When ZrTi3Co4Sb4 (P-43m) is calculated with r2SCAN meta-GGA, the V/N is 17.2 A^3/atom.